At the RPBE//r²SCAN+rVV10 level, initially bare Cu(100), after adsorbing 3.9 Br per nm² (1.01 nm² cell) (remark: r2SCAN+rVV10 missed its lab check on level shifts) shows a work function of 4.54 eV and a work function change relative to the unmodified surface of 0.20 eV.
At the rev-vdW-DF2 level, atomic C adlayer on Ru(10-11) (0.93 nm² cell) (remark: the surface itself rearranges) shows a WF at 11.9 per nm² of 5.74 eV, a mean atoms-in-molecules (Bader) net charge per adsorbate at 11.9 per square nanometre of -0.63 e, a WF at 13.0 per nm² of 5.55 eV, a mean atoms-in-molecules (Bader) net charge per adsorbate at 13.0 per square nanometre of -0.64 e, a WF at 15.1 per nm² of 5.78 eV and a mean atoms-in-molecules (Bader) net charge per adsorbate at 15.1 per square nanometre of -0.64 e.
According to rev-vdW-DF2, NH2-covered Ir(111) (1.03 nm² cell) has a WF at 7.8 per nm² of 2.62 eV, a mean atoms-in-molecules (Bader) net charge per adsorbate at 7.8 per square nanometre of -0.31 e, a WF at 9.7 per nm² of 3.12 eV, a mean atoms-in-molecules (Bader) net charge per adsorbate at 9.7 per square nanometre of -0.30 e, a WF at 11.6 per nm² of 3.94 eV and a mean atoms-in-molecules (Bader) net charge per adsorbate at 11.6 per square nanometre of -0.29 e.
According to rev-vdW-DF2, an adlayer of CH on Mo(111) (1.2 nm² cell) (remark: at best metastable in rev-vdW-DF2; lies above a mixture of thinner and denser layers in rev-vdW-DF2) has a WF at 6.7 per nm² of 3.86 eV and a mean atoms-in-molecules (Bader) net charge per adsorbate at 6.7 per square nanometre of -1.01 e.
At the rev-vdW-DF2 level, the NH adlayer on the Si/Ti-terminated C54-TiSi2(131) surface (a < b < c) (1.11 nm² cell) (remark: the surface itself rearranges; at best metastable in rev-vdW-DF2; a forced packing, past saturation) shows a WF at 17.2 per nm² of 3.23 eV and a mean atoms-in-molecules (Bader) net charge per adsorbate at 17.2 per square nanometre of -1.37 e.
At the DFT-r2SCAN level, a free-standing 0.56 nm diameter [111] nanowire of cubic Rh (Fm-3m, #225) (12 atoms per repeat) (remark: this method missed its lab check on elements' work functions; magnetic here, unlike the bulk, perhaps spuriously) shows a work function of 4.28 eV.
According to rev-vdW-DF2, an overlayer of CH3O species on the NiSi(010) slab terminated by both Ni and Si atoms (bulk axes b < a < c) (1.16 nm² cell) (remark: the surface itself rearranges) has a WF at 8.7 per nm² of 3.27 eV, a mean atoms-in-molecules (Bader) net charge per adsorbate at 8.7 per square nanometre of -0.81 e, a WF at 9.5 per nm² of 3.21 eV and a mean atoms-in-molecules (Bader) net charge per adsorbate at 9.5 per square nanometre of -0.81 e.
According to rev-vdW-DF2, an adlayer of atomic H on W(110) (1.14 nm² cell) has a WF at 16.7 per nm² of 4.93 eV, a mean atoms-in-molecules (Bader) net charge per adsorbate at 16.7 per square nanometre of -0.40 e, a WF at 22.0 per nm² of 4.89 eV, a mean atoms-in-molecules (Bader) net charge per adsorbate at 22.0 per square nanometre of -0.35 e, a WF at 23.7 per nm² of 4.75 eV and a mean atoms-in-molecules (Bader) net charge per adsorbate at 23.7 per square nanometre of -0.32 e.